DFT results

Within r2SCAN, L21 SnCrRu2 is found to have a V/N of 14.8 Å^3/atom.

Within r2SCAN, ordered YSe0.5S0.5 (R-3m) is found to have a σ_abs/V for a small spherical nanoparticle in water at λ = 400–700 nm of 49 μm²/μm³ and a σ_abs/V for a small spherical nanoparticle in water at λ = 700–1350 nm of 4.7 μm²/μm³.